Q: What does HSE06 hybrid DFT give for an atomically thin sheet of alpha-SnSe (3 layers)?
A: The computed Eg (direct) is 1.444 eV.
Experimentally, bulk SnSe (orthorhombic, Pnma) has a smallest direct gap of 1.2 eV (300 K).

Task: estimate the DFT (PBEsol) result for Zn3SeTe2 [Cm, no. 8].
Answer: E_form -0.5 eV per atom

Q: What does r²SCAN+D3(BJ) give for WMoTe2Se2 [Pm, no. 6]?
A: The mh* (harmonic average over directions) is 1.284 m₀.

Q: What does DFT (PBE) give for the (11-20) surface plane of ScZnInO4 [R3m, no. 160] (8.6 Å film)?
A: The computed band-gap energy is 1.8 eV.